CuCdAlS3 [Cm] by r2SCAN → a 12.81 Å, lattice constant b 3.835 Å, c 5.529 Å
BaMn3As3 [P63/m] by HSE06 (remark: doubtful: it includes the strain energy of another functional's geometry) → formation energy -0.04 eV atom⁻¹
CaCo4Sn6(001) [I-42m], 4.6 Å film by PET-OMat-S (machine-learned potential) → surface energy σ 1.02 J/m^2
AgNCO [P21/m], As substitutional on O (As(O)), 1 in 8 by rVV10 (remark: doubtful: it relaxed to a cell whose proportions differ from the given one's by over 8%) → net spin magnetization integrated over the cell 1 Bohr magnetons, maximum site-projected spin moment 0.122 Bohr magnetons
IrCoPtAl(110) [P4mm], 7.8 Å film by PBEsol → net magnetization 0.54 μ_B/atom
CdInPSe, (11-20) film, about 8 Å thick (on the ordered crystal's own axes) by HISS → electron affinity 3.78 eV
Fe2Ni7 [P-62m], neutral vacant Fe site (Va(Fe)), 27-atom cell by PBEsol+DMFT → largest long-lived d-shell local moment in the paramagnetic state 2.644 Bohr magnetons, largest instantaneous d-shell moment m_inst 2.835 Bohr magnetons
NbMnIrAl(110) [F-43m], 4.3 Å film by PBEsol+SOC → electronic DOS in a window of about ±0.2 eV centered on the Fermi energy 1.037 states/eV per atom, maximum site-projected spin moment 2.445 Bohr magnetons, maximum absolute site-resolved orbital moment m_orb 0.028 Bohr magnetons
Ta8Co [I4/mmm], (110) surface, 6.8 Å film by optB88-vdW → vacuum work function 4.56 eV
Ta3Si5C8 [Pm], Ga substitutional on Si (Ga(Si)) (site 4 of 5), 1 in 10 by PBEsol → substitution energy E_sub 0.55 eV
Zr3Ti3GeSi2 [P31m], Ta substitutional on Ti (Ta(Ti)), 1 in 9 by rev-vdW-DF2 → electronic DOS in a window of about ±0.4 eV centered on the Fermi energy 0.720 states/eV per atom
Cd4ZnSe3S2 [C2] by HSE06 → theoretical bandgap 1.81 eV
SnZnSe2 [P63mc], two-dimensional structure, 3 layers by LDA (remark: doubtful) → ionization potential 6.31 eV
ordered PtSSe0.6Te0.4 [P3m1], neutral Pt-on-Se antisite (Pt(Se)) (site 2 of 3), 45-atom cell, from the pure elements by r²SCAN+D3(BJ)-ATM → formation energy E_f 1.08 eV
MnC2O6 [R-3], two-dimensional structure, 2 layers by r2SCAN → ionization potential 8.10 eV
Ga2AlAs3 [P31m] by LDA → electron band mass 0.05 mₑ